Compound & System & Theory & Remark & Net spin on the atom (in its Voronoi cell) [electrons] \\
\hline
ferroelectric orthorhombic HfO2 & F_{O}-F_{O} pair, charge +1, spin 1/2, on the O site with 3 Hf at a mean 2.10 Å and the O site with 3 Hf at a mean 2.10 Å, about C1 symmetry, nucleus: Hf with 7 O at 2.05 to 2.23 Å, 3.34 Å from the atom with the most spin & r2SCAN on HSE06 geometries & this charge is never the stable one; the electron may be partly the host's own & 0.020 \\